Compound	Symmetry	System	Theory	Remark	Result	observed
ZnRh$_2$SnO$_6$	P2/c, monoclinic	-	r²SCAN+rVV10	-	heat of formation -1.36 eV/atom	-
ZrWC$_2$	P4/mmm, tetragonal	-	r²SCAN	-	calculated E$_g$ 0.00 eV	-
La$_5$Cu$_4$GaAl$_{15}$	P1, triclinic	-	r²SCAN	-	density 4.77 g/cc; energy relative to competing phases -6 meV per atom; cohesion energy 4.19 eV/atom; Fermi-level density of states 0.20 per eV per atom	-
YCo$_2$	I4$_1$/amd, tetragonal	-	r²SCAN	-	site magnetic moment (max.) 1.50 Bohr magnetons; saturation magnetic polarisation J$_s$ 0.50 T; absolute value of the spin polarization at E$_F$ 38 %; lowest energy among non-FM spin configurations, referenced to FM 25.9 meV per magnetic atom	YCo2 (amorphous): saturation moment per atom 1.07 μB (approximate, moment per Co atom)
Co$_4$Ge$_5$	Pnma, orthorhombic	-	r²SCAN	-	magnetic moment 0.00 μ_B/atom	-
CoAg6Sn	Pmmn	-	r²SCAN	the magnetic order is undecided	site magnetic moment (max.) 2.21 Bohr magnetons; saturation magnetic polarisation J$_s$ 0.16 T; absolute value of the spin polarization at E$_F$ 10 %; lowest energy among non-FM spin configurations, referenced to FM 1 meV per magnetic atom	-
LiFe3Ni3P4	P-6m2	double counting: fixed, kelvin: 600	PBEsol+DMFT at 600 K with a fixed double counting	-	minimum of the magnetic-ion character at the VBM and at the CBM (DMFT, 0 if gapless or if the gap is set by a wide band) 0.00 %	-
RuB	P6$_3$/mmc, hexagonal	-	r²SCAN	-	magnetic moment 0.00 μ_B/atom	-
PmUSn$_3$	P-1, triclinic	-	r²SCAN	4f moments left out; the magnetic order is undecided	site magnetic moment (max.) 2.71 Bohr magnetons; saturation magnetic polarisation J$_s$ 0.28 T; absolute value of the spin polarization at E$_F$ 49 %; lowest energy among non-FM spin configurations, referenced to FM 0.0 meV per magnetic atom	-
NbWCo$_2$	P-3, trigonal	-	r²SCAN	-	atomic volume 14.1 Å^3/atom	-
YRuVO6	P-1	-	r²SCAN	-	heat of formation -2.47 eV/atom	-
Fe11O16	P2/m	-	r²SCAN+U	-	magnetic moment 0.52 μ_B/atom	-